Formula; Symmetry; Case; Functional; Remark; Result
rhombohedral BiSb; R3m; under biaxial strain of +4.5% in the (11-20) plane, other dimensions fixed; PBEsol; without LO-TO splitting; highest optical phonon frequency at Γ 121 1/cm
Cs2AgTiF6; Fm-3m; -; PBE; -; "electron spin polarization in an energy window around E_F 96.58 %; maximum local spin moment 0.707 Bohr magnetons"
K2ClBr; R-3m; +1% biaxial strain in the (0001) plane, other dimensions held; PBEsol; -; "lowest optical phonon frequency at Γ (imaginary shown as negative) 81.84 1/cm; average high-frequency dielectric constant 2.485; n_avg (long-wavelength limit, mean over directions) 1.577; Δn (n_e − n_o) -0.004"
cubic TaC; F-43m; -; WC+SOC; -; calculated bandgap energy 0.00 eV